Simulation summary

* InAlO3 (R3m), -2% biaxial strain in the (11-20) plane: PBEsol lattice constant c 17.60 Å, density 5.883 g/cm³, mean distance to the nearest neighbour 1.914 Å, shortest distance from Al to its first shell of neighbours 1.855 Å, strain normal to the (11-20) plane 2.080 %